Computed values

- CsK2I3 (space group P-3m1, trigonal), same cell size and shape as RbK2I3: DSH calculated electronic band gap 6.60 eV
- NiLa$_{3}$O (space group Pm-3m): vdW-DF2 ΔE$_{f}$ -1.16 eV per atom